1. cubic Y4Sb3 (I-43d), point defect Bi(Sb), 1-in-12 replacement: PBEsol substitutional energy 0.6 eV
2. tetragonal Ag7Al (P4/mmm), point defect Ni(Al), 1-in-4 replacement: PBEsol (remark: doubtful) substitutional energy 1.0 eV
3. tetragonal Cs3KS2 (P-4m2), point defect Ba(Cs) (site 2 of 3), 1-in-12 replacement: HSE06 (remark: doubtful: it includes the strain energy of another functional's geometry) substitutional energy 0.1 eV
4. hexagonal HfRh6Ge3P (P-6m2), point defect Sn(Ge), 1-in-9 replacement: r2SCAN+rVV10 (remark: doubtful: it includes the strain energy of another functional's geometry) substitutional energy 0.7 eV
5. LiMnPO5 (P-1), Si substituting for P, 1 in 4: HSE06 substitutional energy 0.8 eV
6. trigonal TaW4MoN6 (P3m1), point defect O(N) (site 2 of 6), 1-in-24 replacement: HSE06 (remark: doubtful: the cell isn't fully relaxed) substitutional energy -1.8 eV
7. Co3AsO8 (R-3m), Bi substituting for As, 1 in 4: r2SCAN+rVV10 substitutional energy 2.4 eV
8. tetragonal SrLa2S2F4 (I4/mmm), point defect Te(S), 1-in-8 replacement: MACE-MPA-0 (machine-learned potential) substitutional energy 2.0 eV
9. hexagonal WSi2 (P6222), As substituting for W, 1 in 9: MS-B86bl (remark: doubtful: it includes the strain energy of another functional's geometry) substitutional energy 4.2 eV
10. monoclinic SrCa2Pt9 (C2/m), point defect Mg(Ca), 1-in-6 replacement: HSE06 substitutional energy 1.2 eV
11. tetragonal Ni2GaSi (P4/mmm), point defect Pd(Ni), 1-in-16 replacement: MACE-MPA-0 (machine-learned potential) substitutional energy 0.1 eV
12. kotulskite (PdTe) (P63/mmc), Ru substituting for Pd, 1 in 16: r2SCAN substitutional energy 0.7 eV
13. rhombohedral Li4Pt3Si (R32), point defect Bi(Si), 1-in-4 replacement: MS0 (remark: doubtful: it includes the strain energy of another functional's geometry) substitutional energy 2.5 eV
14. LaRhNiAl2 (Cmme), Ir substituting for Rh, 1 in 6: BLYP (remark: doubtful: it includes the strain energy of another functional's geometry) substitutional energy -0.1 eV
15. Sc2Pd4ZnIn (R-3m), Hf substituting for Sc, 1 in 8: HSE06 substitutional energy 0.6 eV
16. Ga2AlAs3 (Cc), Sn substituting for As (site 3 of 3), 1 in 24: WC (remark: doubtful: it includes the strain energy of another functional's geometry) substitutional energy 1.6 eV
17. tetragonal NbMoRu6 (P4/mmm), point defect W(Nb), 1-in-4 replacement: r2SCAN substitutional energy 0.5 eV
18. rhombohedral Hf5S8 (R-3m), point defect Se(S) (3-fold site), 1-in-16 replacement: MACE-MPA-0 (machine-learned potential) substitutional energy 0.4 eV
19. cubic RhCuAl2 (Fm-3m), point defect Pb(Al), 1-in-16 replacement: PBEsol substitutional energy 2.8 eV
20. trigonal HfZrSn2Se8 (P-3m1), point defect I(Se) (site 2 of 4), 1-in-24 replacement: r2SCAN+D3(BJ) (remark: doubtful) substitutional energy 0.2 eV
21. monoclinic RuIr2Cu2Al4 (C2), point defect Au(Ru), 1-in-4 replacement: r2SCAN substitutional energy 0.2 eV
22. tetragonal Zn5SSe2Te2 (I-4m2), point defect Sb(Zn) (next to 4 Te), 1-in-15 replacement: PBEsol substitutional energy 3.0 eV
23. monoclinic GeSi3C3Sn (Pm), point defect As(Sn), 1-in-4 replacement: PET-OMat-S (machine-learned potential) substitutional energy 0.9 eV
24. cubic IrRh3 (Pm-3m), point defect Au(Rh), 1-in-24 replacement: PET-OMat-S (machine-learned potential) substitutional energy 0.9 eV
25. Sr8Bi4OF2 (I4/mmm), Se substituting for Bi (14-fold site), 1 in 8: r2SCAN+D3(BJ) (remark: doubtful) substitutional energy -0.6 eV
26. tetragonal MgPt2In (P4/mmm), point defect Ag(Pt), 1-in-16 replacement: r2SCAN+rVV10 substitutional energy 1.5 eV
27. 2H-NbSe2, point defect As(Se), 1-in-16 replacement: HSE06+D3(BJ) (remark: doubtful: it includes the strain energy of another functional's geometry) substitutional energy 1.7 eV
28. GaAl2P3 (P31m), Ge substituting for Ga, 1 in 6: PET-MAD-S 1.6 (machine-learned potential) substitutional energy 0.9 eV
29. rhombohedral SrIrRh2Ga4 (R-3m), point defect Na(Sr), 1-in-4 replacement: MACE-MPA-0 (machine-learned potential) substitutional energy 1.4 eV
30. Li4TeO5 (P-1), Mg substituting for Li (site 2 of 5), 1 in 16: r2SCAN+rVV10 substitutional energy 0.1 eV
31. monoclinic Ta3W3Mo (Cm), point defect Bi(W) (site 1 of 3), 1-in-12 replacement: SG4 (remark: doubtful: it includes the strain energy of another functional's geometry) substitutional energy 2.9 eV
32. Zn7S4Te3 (R3m), I substituting for Te (site 1 of 3), 1 in 9: r2SCAN+rVV10 (remark: doubtful: it includes the strain energy of another functional's geometry) substitutional energy 1.2 eV